Sc2AlBiO6 (space group R3) was studied in SCAN, where its formation energy equals -3.05 eV/atom.
Within DFT (PBE), monoclinic In4GaSb5 (space group Cm) is found to have a volume of 34.8 Å³/atom.